DFT results

* Ti3HfN2 (P-3m1): r²SCAN absorption of a small sphere in water (400 to 700 nm) 16 μm²/μm³, absorption of a small sphere in water (700 to 1350 nm) 6.0 μm²/μm³
* Pd3GeAs (Pmc21): r²SCAN quadrupole coupling size (As) 67.8 MHz, highest NQR line (As) 34.3 MHz
* RbLaPo2 (R-3m): r²SCAN+rVV10 quadrupole coupling size (La) 6.50 MHz, highest NQR line (La) 1.39 MHz, field gradient Vzz (Po) 1.16 ×10²¹ V/m², field gradient's asymmetry (Po) 0.00
* RhCa4Sb (C2/c): r²SCAN net spin moment (with spin-orbit coupling) 0.20 μB per formula unit
* C7H8N6O2S (P-1): r²SCAN+rVV10 elastic constant (C11) 23.1 GPa, elastic constant (C12) 13.8 GPa, elastic constant (C13) 17.6 GPa, elastic constant (C22) 22.8 GPa, elastic constant (C23) 15.7 GPa, elastic constant (C33) 40.4 GPa
* C4H4Li2O6 (C2221): r²SCAN+rVV10 energy above hull 134 meV/atom, cohesive energy 4.95 eV/atom, density 1.81 g/cm³
* AgCuBr2 (Cm): r²SCAN + spin-orbit coupling valence spin splitting 0.00 meV, valence spin splitting coefficient α 0.12 eV Å, conduction spin splitting 0.00 meV, conduction spin splitting coefficient α 0.05 eV Å
* Ir3NbY2 (P63/mmc): r²SCAN unscreened plasma energy of free electrons 3.46 eV, least unscreened plasma energy over polarisations 3.38 eV, lowest plasmon 13.77 eV, sunlight absorbed by an opaque piece 44 %, daylight through a 10 nm film 20 %, width of hyperbolic range 0.00 eV
* EuZrSi3O9 (P-6c2): r²SCAN theoretical least direct gap 0.94 eV
* SnAuTlTe2 (P2/c): r²SCAN+rVV10 mean Bader basin volume (Tl) 31.4 Å³, mean Bader basin volume (Au) 27.0 Å³, mean Bader basin volume (Sn) 25.5 Å³, mean Bader basin volume (Te) 39.3 Å³
* Y2IrAuAl4 (Amm2): r²SCAN nearest neighbours (Ir–Al) 2.55 Å, nearest neighbours (Au–Al) 2.61 Å, nearest neighbours (Y–Ir) 2.90 Å, nearest neighbours (Y–Au) 2.94 Å
* Ti2PuNa3Te6 (C2/m): HSE theoretical least direct gap 1.47 eV
* Sn2UNaS6 (R3): HSE theoretical least direct gap 1.13 eV
* GaCuY2 (P21/m): r²SCAN net magnetic moment 0.04 μB per atom
* CdOHCl (P63mc): HSE theoretical least direct gap 4.06 eV, theoretical band gap with spin-orbit coupling 4.06 eV
* AgPt3 (R-3m): r²SCAN unscreened plasma energy of free electrons 6.84 eV, least unscreened plasma energy over polarisations 4.15 eV, plasmonic quality −ε1/ε2 at 633 nm 0.79, sunlight absorbed by an opaque piece 25 %, daylight through a 10 nm film 23 %, width of hyperbolic range 0.00 eV
* CaLa2Se4 (Fd-3m): r²SCAN+rVV10 mean electron effective mass 0.65 electron masses
* Mn3O2(BO3) (P2/m): r²SCAN+U theoretical band gap 0.13 eV
* PdNiW (Cmcm): r²SCAN plasma frequency 5.49 eV, rms Fermi velocity 5.08 ×10⁵ m/s, resistivity times mean free path 8.93 ×10⁻¹⁶ Ω m², lowest plasma frequency 3.67 eV, highest plasma frequency 7.43 eV, resistivity times mean free path along best axis 5.39 ×10⁻¹⁶ Ω m²
* Zn17Er2 (R-3m): r²SCAN wavelength (dip in reflectance) 600 nm, reflectance (dip in reflectance) 58 %
* G-phase Ni16Ta6Si7: r²SCAN absorption of a small sphere in water (400 to 700 nm) 13 μm²/μm³, absorption of a small sphere in water (700 to 1350 nm) 5.0 μm²/μm³
* AgAu2 (Pnma): r²SCAN mean Bader charge (Ag) 0.26 e, mean Bader charge (Au) -0.13 e
* Ag4ClF3 (Pmmn): HSE theoretical band gap 1.40 eV
* PbNbK8As5 (C2/c): r²SCAN+rVV10 nearest neighbours (Nb–As) 2.46 Å, nearest neighbours (Pb–As) 2.71 Å, nearest neighbours (K–As) 3.21 Å
* C7H4FeN2O6 (Pna21): r²SCAN+rVV10 energy above hull 198 meV/atom, cohesive energy 5.37 eV/atom, density 2.04 g/cm³
* LiTiPdGa (F-43m): r²SCAN bulk over shear modulus 1.90, longitudinal sound speed 5.67 km/s, transverse sound speed 3.15 km/s, mean sound speed 3.51 km/s, Debye temperature 432 K, minimum lattice thermal conductivity 1.1 W/(m K)
* Al4Pt3NiLa2 (P-4m2): r²SCAN resistivity times mean free path along worst axis 35.3 ×10⁻¹⁶ Ω m²
* RuPbF7 (P-1): r²SCAN+rVV10 distance to the next valence band of its spin 0.00 eV
* AuGeSe (Pca21): r²SCAN states at the Fermi level 0.47 per eV per atom
* SrZnP (Pnma): r²SCAN interband ε2 (3 eV) 11, interband ε2 (5 eV) 7.4
* Sr4AsP2 (I-42d): r²SCAN+rVV10 bulk modulus 44 GPa
* Ce3Pt5Si (Imma): r²SCAN net magnetic moment 0.27 μB per atom